Calculations on a neutral As-on-N antisite (next to 4 Al) in Ga2Al4N3As3 (space group P3m1) (36-atom cell) with SCAN yield a density of states within about 0.4 eV of the Fermi energy of 0.068 states/eV per atom.

Calculations on a neutral Al monovacancy (site 9 of 9) in ordered In0.1Al0.9Sb (space group P1, No. 1) (40-atom supercell, referenced to the pure elements) with PET-OMAD-S (machine-learned potential) yield a defect formation energy of 2.23 eV.

With DFT-HSE06, we obtain for IrNiScY(110) (space group F-43m, No. 216) (11.6 Å thick layer) a density of states within about 0.2 eV of the Fermi energy of 0.463 states/eV per atom.

Calculations on Pd2Pt3(110) (space group I4/mmm, No. 139) (7.8 Å thick layer) with N12 (remark: doubtful: it includes the strain energy of another functional's geometry) yield a surface formation energy of 1.88 J/m^2.

With DFT-r2SCAN, we obtain for MgP2Pt7Sb2 (space group C2/m, No. 12) an a of 5.487 Å, a b lattice parameter of 5.487 Å and a length of lattice vector c of 14.80 Å.

Calculations on CaP4 (space group P21/c, No. 14) with DFT-r2SCAN yield a me* of 0.82 m0.

Calculations on a neutral Ba monovacancy (6-fold site) in Ba4NiO6 (space group R-3c, No. 167) (44-atom simulation cell) with DFT-PBEsol (remark: doubtful: the moment doesn't fit the electron count, so bands are partly filled on this k-mesh) yield a total spin magnetic moment of the cell of 1.153 μ_B and a maximum local spin moment of 0.104 μ_B.

Calculations on Al5GaIn2S4Te4 (space group Cm, No. 8) with r²SCAN+D3(BJ) (remark: doubtful: the gap is so narrow that the bands may be inverted) yield a me* of 0.52 m0.

With DFT-PBEsol, we obtain for BiLi4Sb3Sr4 (space group I4mm, No. 107) a transverse wave speed cT in a polycrystalline solid of 2.257 km s⁻¹ and a Debye temperature (elastic) of 246.8 K.

With DFT-r2SCAN, we obtain for MgSb2Sn (space group I-42d, No. 122) a direction-averaged hole mass mh (harmonic mean) of 0.148 m0.

With DFT-PBEsol, we obtain for B4Sc (space group P4/mbm, No. 127) a formation enthalpy of -0.48 eV atom⁻¹.

With DFT-HSE06, we obtain for a neutral Sr monovacancy in Ge3RuSr (space group P63/mmc, No. 194) (30-atom supercell, referenced to the pure elements) (remark: doubtful: it includes the strain energy of another functional's geometry) a defect formation energy of 3.14 eV.

Calculations on Re at the Mn position in AgAl2Mn (space group P4/mmm, No. 123) (1 out of 8) with DFT-r2SCAN yield a density of states within about 0.4 eV of the Fermi energy of 0.344 states/eV per atom, an electron spin polarization in an energy window around EF of -0.85 %, a total spin magnetic moment of the cell of 20.38 μ_B and a maximum local spin moment of 3.110 μ_B.

With DFT-r2SCAN, we obtain for TaV5W4(101) (space group P4/mmm, No. 123) (9.0 Å thick layer) a work function of 3.94 eV.

Calculations on ordered YTe0.5S0.5 (space group R3m, No. 160) with r²SCAN+rVV10 yield a density of states within about 0.2 eV of the Fermi energy of 0.171 states/eV per atom and an average vF of 3.286 10⁵ m/s.

With DFT-r2SCAN, we obtain for LiCaSb (space group Pnma) a computed VBM–CBM gap of 1.01 eV.

Calculations on As2In3P(100) (space group Imm2, No. 44) (6.4 Å thick layer) with DFT-PBEsol yield an ionization potential (IP) of 5.01 eV.

Calculations on Pt at the Bi position (6-fold site) in pilsenite (Bi4Te3) (space group R-3m, No. 166) (1 out of 16) with DFT-PBEsol yield a substitutional energy of 0.75 eV.

Calculations on BaCuSi (space group P4/nmm) with DFT-PBEsol yield a stiffness matrix element C33 of 16.25 GPa, a stiffness matrix element C44 of 7.11 GPa, an isotropic Poisson ratio (VRH) of 0.227, a vL (polycrystal) of 2.871 km s⁻¹, a transverse wave speed cT in a polycrystalline solid of 1.706 km s⁻¹ and a Debye temperature (elastic) of 187.7 K.

Calculations on Mg3SeTe2 (space group Cm, No. 8) with evGW0@r²SCAN yield a computed VBM–CBM gap of 3.87 eV.

With DFT-PBEsol, we obtain for AgLa5Pb3 (space group P63/mcm, No. 193) a density of states within about 0.4 eV of the Fermi energy of 1.034 states/eV per atom, a Hill shear modulus of 23.24 GPa, a VRH-averaged elastic modulus E of 60.50 GPa, a stiffness matrix element C11 of 95.69 GPa, a stiffness matrix element C12 of 46.89 GPa and a stiffness matrix element C13 of 31.35 GPa.

Calculations on CoSiZr(001) (space group Pnma, No. 62) (17.6 Å thick layer) with DFT-HSE06 yield a computed VBM–CBM gap of 0.00 eV.

With DFT-PBEsol, we obtain for GeHfTa(001) (space group P4/nmm, No. 129) (7.4 Å thick layer) a density of states within about 0.2 eV of the Fermi energy of 1.356 states/eV per atom.

With r²SCAN+D3(BJ)-ATM, we obtain for O2Sr(100) (space group Immm, No. 71) (14.7 Å thick layer) a computed smallest direct gap of 2.360 eV.